Computed values

| compound | symmetry | method | remark | result |
|---|---|---|---|---|
| intermetallic La₂YIn | P4/mmm, No. 123 | r2SCAN meta-GGA | - | ωp 3.15 eV; Fermi-surface rms average of vF 3.50 ×10⁵ m/s; ρ·λ 18.2 ×10⁻¹⁶ Ω m²; min. plasma freq. 2.98 eV; ħω_p (max) 3.23 eV; figure of merit ρλ along the optimal transport axis 18.0 ×10⁻¹⁶ Ω m² |
| alpha-BeCl₂ | Ibam, No. 72 | r²SCAN+rVV10 | - | average Bader charge of Be 1.72 e; average Bader charge of Cl -0.86 e |
| NaBa3Os2O9 | P63/mmc | r2SCAN meta-GGA | metallic, and in good metals electrons carry most of the heat | Pugh ratio (K/G) 2.46; longitudinal acoustic velocity 4.39 km s⁻¹; transverse sound velocity 2.25 km s⁻¹; average speed of sound 2.52 km s⁻¹; θD 309 K; minimum lattice contribution to the thermal conductivity 0.84 W/m·K |
| As4 Br1 O6 Tl1 | P6/mmm, No. 191 | r²SCAN+rVV10 | - | second-order elastic constant C11 164 GPa; second-order elastic constant C12 64.6 GPa; second-order elastic constant C13 15.2 GPa; second-order elastic constant C33 39.3 GPa; second-order elastic constant C44 9.6 GPa |
| SrMgUO₅ (strontium magnesium uranium oxide) | C2/c, No. 15 | r2SCAN meta-GGA | - | average Bader charge of Sr 1.66 e; average Bader charge of Mg 1.75 e; average Bader charge of U 3.00 e; average Bader charge of O -1.28 e |
| intermetallic HfNi₁₂Ga₃ | P4/mmm, No. 123 | r2SCAN meta-GGA | - | orbital-resolved DOS at EF for Hf 5d (eV⁻¹ per Hf atom) 0.17; orbital-resolved DOS at EF for Ni 3d (eV⁻¹ per Ni atom) 0.64; orbital-resolved DOS at EF for Ga 4s (eV⁻¹ per Ga atom) 0.059; orbital-resolved DOS at EF for Ga 4p (eV⁻¹ per Ga atom) 0.12 |
| Y₂Sc₃S₆ (yttrium scandium sulfide) | C2/m, No. 12 | r2SCAN meta-GGA | - | imaginary part of the interband dielectric function at 0.5 eV 2.3; imaginary part of the interband dielectric function at 0.75 eV 19; imaginary part of the interband dielectric function at 1 eV 9.7; imaginary part of the interband dielectric function at 1.25 eV 4.2; imaginary part of the interband dielectric function at 1.5 eV 2.3; imaginary part of the interband dielectric function at 2 eV 1.6 |
| intermetallic Y₂ZnAl₂ | Immm, No. 71 | r2SCAN meta-GGA | - | cell volume per atom 22.2 Å³ per atom |